{"formula": "non-crystalline InGaZnO4 formed by cooling at 270 kelvin per picosecond", "case": "In atom (with a share of the trapped electrons; neighbours O at 2.12, 2.13, 2.14 and 2.18 Å; nearest metal In at 3.08 Å; 1.67 Å from the defect) at an O vacancy (charge 0; the missing O was bonded to 2 In and 1 Ga; nearest metals In at 1.7 Å, In at 1.8 Å, Ga at 2.4 Å, Ga at 3.5 Å and In at 3.7 Å)", "xc": "r2SCAN meta-GGA", "remark": "such values missed their lab check, which had only other elements; a learned potential made the glass; includes a lasting rearrangement of the glass", "QCC C_Q for In-115 [MHz]": 133, "asymmetry parameter η of the electric field gradient tensor": 0.39}